Calculated properties

optB88-vdW//rev-vdW-DF2 run on reaction Hf(NH3)CpCl2* → HfCpCl2* + NH3* on Hf/N-terminated HfN(100) (remark: this method puts whole depositions too far uphill) finished: reaction energy with each species adsorbed separately = -0.66 eV
PBEsol on HSE06 geometries run on rutile SnO2, N_O-N_O complex, charge +2, spin 1, about C1 symmetry, nucleus: Sn with 6 O at 2.04 to 2.07 Å, 4.58 Å from the atom with the most spin finished: Voronoi spin population of the atom = 0.000 electrons
HSE06 on r2SCAN geometries run on amorphous 1:4:1 indium-gallium-zinc oxide, O atom (bonded to 2 In and 1 Ga; to 2 In, 1 Ga and 1 Zn without the defect; 3.07 Å from the defect) at an O vacancy (charge +2; the missing O was bonded to 2 Ga and 1 Zn; nearest metals Zn at 2.0 Å, Ga at 2.4 Å, Ga at 3.0 Å, Zn at 3.5 Å and In at 3.6 Å) (remark: such values missed their lab check; a learned potential made the glass) finished: ¹⁷O QCC (C_Q) = 4.39 MHz
binary-encounter-Bethe (BEB) theory on G0W0 levels//ωB97X-D3(BJ) run on gaseous FeCp(CO), name: carbonyl(cyclopentadienyl)iron (remark: not checked against measurements) finished: maximum total EI cross section = 19.1 Å², energy of the electron-impact ionisation cross-section maximum = 82 eV
HSE06 run on cubic C in Fd-3m, cubic, point defect Mo_C, charge -1, spin 1/2, about D2d symmetry, nucleus: C with 4 C at 1.50 to 1.56 Å, 2.57 Å from the atom with the most spin, mean of 4 alike finished: isotropic ¹³C hyperfine coupling constant = 47.9 MHz, ¹³C anisotropic hyperfine parameter b (A∥ = a + 2b) = 2.24 MHz, Voronoi spin population of the atom = 0.021 electrons, s-projected spin magnetization within the atom's PAW sphere = 0.006 electrons, p contribution to the site's PAW-sphere spin magnetisation = 0.010 electrons
HSE06 on r2SCAN geometries run on amorphous ternary oxide containing indium and zinc in a mole ratio of 1 to 5, In atom (neighbours O at 2.03, 2.10, 2.12 and 2.20 Å; nearest metal Zn at 2.86 Å; 1.77 Å from the defect) with the most spin in its sphere at an O vacancy with one H 3.3 Å away (charge 0; as H on metal; the missing O was bonded to 4 Zn; the metals nearest to the vacant site are In at 1.8 Å, Zn at 2.0 Å, Zn at 2.1 Å, In at 2.5 Å and Zn at 3.4 Å) (remark: a learned potential made the glass; it may ionize in a larger cell; this form is never the stable one in HSE06) finished: s-projected atomic spin population (PAW sphere) = 0.044 electrons, p spin population ρp inside the atom's PAW sphere = 0.059 electrons, net spin of d character in the atom's projector augmented-wave sphere = 0.015 electrons
DD-r2SCAN run on zinc-blende ZnSe in F-43m, vacancy of Se, net spin 0 μB at charge +2 and 1 μB at charge +1 (remark: one charge is never the lowest (negative U); one vibration describes it poorly; from an extrapolated curve; such values missed their lab check) finished: Huang-Rhys parameter for charge state +1, from the relaxed geometry of charge state +2 = 69
r2SCAN run on C at the grain boundary of a Σ3 (112)[1-10] symmetric tilt bicrystal of fcc Ir, interstitial site, solute coverage 2.76 atoms/nm² finished: nearest-neighbor C-Ir distance (shortest) = 2.04 angstrom, Q_Bader of solute C = -0.58 e, expansion normal to the boundary relative to the clean boundary = 0.08 angstrom
HSE06 run on HfO2 in Pca21, Si on Hf's site next to Sr on Hf's site, in its lowest form at each charge (remark: not checked against measurements) finished: relaxation volume at charge -2, Fermi level at the top of the valence band = 10.8 Å³, V_rel (q = -2, EF = CBM) = 8.0 Å³, linear strain dependence of the formation energy under in-plane biaxial tension on (001), defect charge -2, Fermi level pinned at the valence band edge = -199 meV/%, linear coefficient of E_f(ε) for uniaxial stress in the [100] direction, ε > 0 in tension, charge state -2, εF at the VBM = -27 meV/%
PBEsol on HSE06 geometries run on α-quartz SiO2 in P3221, trigonal, Ge_Si-Sn_Si complex, charge -1, spin 1/2, about C1 symmetry, nucleus: O with 1 Si at 1.61 Å and 1 Ge at 1.75 Å, 3.33 Å from the atom with the most spin (remark: a lower, rearranged state exists) finished: isotropic hyperfine interaction with the oxygen-17 nucleus = -39.1 MHz, electron–nuclear dipolar coupling constant T for ¹⁷O (A∥ = A_iso + 2T) = -1.82 MHz, nuclear quadrupole coupling constant of ¹⁷O = -6.18 MHz, Voronoi spin population of the atom = 0.035 electrons
r2SCAN+rVV10 run on In2O3 glass, one H2O molecule, at rest in the lowest-energy site of one cell, centered 1 Å from the nearest atom of the pristine glass, shortest contact H–O 1.32 Å (remark: a learned potential made the glass; bonds of the glass change; for the intact gas, which may also react with the glass) finished: guest harm. vib. freq. (7th highest, glass fixed) = 540 1/cm, guest harm. vib. freq. (8th highest, glass fixed) = 410 1/cm, guest harm. vib. freq. (9th highest, glass fixed) = 210 1/cm
r2SCAN run on tetragonal ZrO2 (zirconium oxide) in P42/nmc, tetragonal, tetragonal phase, tensile loading in the [110] direction, all other stress components relaxed (remark: past the first instability in r2SCAN) finished: E_strain at tensile strain ε = 5% = 36.0 meV atom⁻¹, E_strain at tensile strain ε = 7.5% = 78.6 meV atom⁻¹, E_strain at tensile strain ε = 10% = 136.0 meV atom⁻¹, E_strain at tensile strain ε = 12.5% = 206.5 meV atom⁻¹, E_strain at tensile strain ε = 15% = 289.3 meV atom⁻¹, E_strain at tensile strain ε = 17.5% = 383.3 meV atom⁻¹
ωB97M-V with measured sublimation enthalpies and rev-vdW-DF2's formation energy of the solid run on reaction Sc(Me-amd)3(g) + SiH4(g) → ScSi(s) + 3 C2H2(g) + 6 HCN(g) + 19/2 H2(g), Me-amd: N,N'-dimethylacetamidinate (remark: this method missed its lab check) finished: heat of reaction at 298 K (ΔH) = 18.04 eV
BEEF-vdW on rescaled rev-vdW-DF2 geometries run on ferromagnetic Co(0001) with subsurface interstitial N, adsorbate density 10.5 N nm⁻² (5/cell), lowest-energy position of the weakest-bound atom for depths from 2.15 to 4.3 Å, remaining adsorbates on the surface (remark: the same calculation in rev-vdW-DF2 missed its lab check on pure metals) finished: energy relative to adsorbed N = -0.03 eV
ωB97M-V/C-PCM//B3LYP-D4 run on aq. ClO⁻ oxidation of Si(SiH3)(OH)2-SiH3 (Si-Si bond, Si cluster model), extra explicit H2O: 3, etchant: 1 mol/L, mechanism: one-step oxidation (remark: this method missed its lab check; only the oxidant's O transfer was searched, and its Cl transfer may be much faster) finished: Gibbs free energy barrier at 25 °C (largest rise from the reactants or any preceding minimum) = 37.3 kJ mol⁻¹, log10 of the Eyring rate constant per bond (s⁻¹) at 25 °C and 1 M etchant = 6.3
PBEsol run on grain boundary diffusion of Ta along the Σ3(111)[1-10] symmetric tilt boundary of fcc Cu (remark: the same calculation in r2SCAN missed its lab check) finished: segregation energy referenced to the solute's lowest-energy site in bulk Cu (negative values favor segregation) = 0.00 eV
HSE06 run on hydrogen interstitial near the heterointerface of an amorphous La2O3 film on amorphous HfO2, site in a-La2O3 at 6.3 Å from interface no. 2, bound to 1 O in the +1 state and to 4 La in the -1 state (remark: one site in one model; shallow levels aren't counted; its depth differs with its charge) finished: equilibrium charge state for EF = E_VBM of a-La2O3 = 1 e, thermodynamically stable charge state for EF at the a-La2O3 CBM = -1 e
CCSD(T)//ωB97X-D3(BJ) run on the gas-phase dissociative ionization e⁻ + NbF3Cl2 → NbF2Cl2⁺ + F + 2 e⁻ (remark: not checked against measurements) finished: thermodynamic threshold (T = 0 K) = 12.92 eV
HSE06 ΔSCF on r2SCAN geometries run on amorphous In-Ga-Zn oxide (In:Ga:Zn = 1:3:2), O atom (neighbours Ga at 1.93 Å (which has 4 O), Zn at 2.02 Å (4 O), Zn at 2.02 Å (4 O), In at 2.11 Å (4 O); 3.98 Å from the defect) at an O vacancy (charge 0; the missing O was bonded to 1 In, 2 Ga and 1 Zn; nearest metals In at 1.6 Å, Ga at 2.0 Å, Zn at 2.1 Å, Ga at 2.2 Å and Zn at 3.6 Å) (remark: not checked against measurements; a learned potential made the glass) finished: oxygen 1s core-level binding energy minus its mean value in the film without defects = 0.28 eV
r2SCAN run on amorphous ternary oxide containing indium and zinc in a mole ratio of 1 to 3, In atom (bonded to 4 O; to 5 O without the defect; 1.93 Å from the defect) at an O vacancy (charge 0; the missing O was bonded to 2 In and 1 Zn; nearest metals Zn at 1.2 Å, In at 1.9 Å, In at 2.1 Å, Zn at 3.2 Å and Zn at 3.4 Å) (remark: not checked against measurements; a learned potential made the glass; with the core hole its sign may differ) finished: In 1s binding energy shift without final-state effects, relative to the In average in the defect-free film = 0.64 eV, In 1s binding energy shift in the initial-state approximation, relative to the same atom without the defect = 0.64 eV
HSE06 on r2SCAN geometries run on InP in F-43m, Si on In's site at the In core of the Lomer edge dislocation, Burgers vector 1/2⟨110⟩, line along ⟨110⟩, glide plane (001), core structure: 5/7 ring, one defect per 16.7 Å of line (remark: not checked against measurements; the crystal between the cell's cores is strongly sheared) finished: lowest-formation-energy charge state in the dislocation core, EF at midgap = 1 e, thermodynamically stable defect charge state in bulk, midgap Fermi level = 1 e
LAK with a full core hole on r2SCAN geometries run on amorphous ternary oxide containing indium and zinc in a mole ratio of 2 to 1, O atom (neighbours Zn at 2.07 Å (which has 4 O), In at 2.12 Å (4 O), In at 2.17 Å (6 O), In at 2.24 Å (6 O)), sample 1, generated by quenching, no defect introduced, smeared by 1 eV, energy axis anchored to the peak position measured for ZnO (remark: not checked against measurements; a learned potential made the glass) finished: O K-edge absorption cross section at the 1st of 3 peaks = 1.01 Mb, X-ray absorption cross-section σ at the 2nd of 3 O K-edge peaks = 0.87 Mb, σ_peak (O K-edge XAS, peak 3 of 3) = 0.33 Mb
transition-state theory on r2SCAN+rVV10 run on low-k organosilicate glass (SiCOH) with a 1:1 CH3:Si ratio (Si22C22O33H66 supercell), reaction Si-O + H2S → Si-SH + H-O of one molecule with one Si-O bond, r(Si–O) = 1.65 Å, θ(Si–O–Si) = 128°, one bond selected for low E_product, attacked Si CN = 3 (O) + 1 (C), leaving O CN = 2 (Si) (remark: not checked against measurements; the glass is a bond-switching model; rough, as the saddle's unstable mode wasn't resolved; no tunnelling or back reaction) finished: log₁₀ A (pre-exponential factor A in s⁻¹, with zero-point correction, 900 °C) = 11.7
HISS run on InGaZnO4 in P2/m, Hf on In's site next to a vacancy of Ga, with its cations ordered, on the In site with 6 O neighbours at a mean 2.19 Å, net spin 1 μB at charge +1 and 2 μB at charge 0, in a metastable form at charge +1 (remark: may be a broken-symmetry spin state; one charge is never the lowest (negative U); the carrier's state changes on the way, so the curve is extrapolated; the carrier changes its orbital on the way; such barriers missed their lab check, and real ones can be far lower) finished: activation barrier for capture of an electron at charge +1, Marcus model = 0.69 eV